First-principles data

α-quartz SiO2, C_Si-S_O pair, charge -1, spin 1/2, about C1 symmetry, nucleus: Si with 4 O at 1.60 to 1.62 Å, 2.71 Å from the atom with the most spin | r²SCAN on HSE06 geometries (remark: a lower, rearranged state exists) | integrated spin magnetization in the atom's Voronoi volume: 0.006 electrons
4H-SiC (space group P63mc), B_Si-S_C pair, 4H polytype, charge 0, spin 1/2, on the hexagonal site of C and the hexagonal site of Si, about Cs symmetry, nucleus: Si with 4 C at 1.88 to 1.89 Å, 5.65 Å from the atom with the most spin | r²SCAN on HSE06 geometries (remark: the cell is far too small for this state; sensitive to the k-mesh) | integrated spin magnetization in the atom's Voronoi volume: 0.011 electrons
m-HfO2, Sr_Hf-W_Hf pair, charge +1, spin 1/2, about C1 symmetry, nucleus: W with 7 O at 1.80 to 2.24 Å, part of the defect, 3.87 Å from the atom with the most spin | PBEsol on HSE06 geometries (remark: this charge is never the stable one) | integrated spin magnetization in the atom's Voronoi volume: -0.001 electrons
HfZrO4 (space group Pc), Al on Zr's site next to W on Hf's site, polar orthorhombic phase, Hf and Zr in alternate (001) planes, charge -2, spin 3/2, about C1 symmetry, nucleus: W with 6 O at 2.08 to 2.24 Å, part of the defect and with the most spin | HSE06 | integrated spin magnetization in the atom's Voronoi volume: 2.210 electrons | Ns↑ − Ns↓ in the atom's PAW sphere: 0.120 electrons | atomic p spin population ρp (PAW sphere): 0.005 electrons | atomic d spin population ρd (PAW sphere): 2.043 electrons | f-projected spin magnetization within the atom's PAW sphere: 0.002 electrons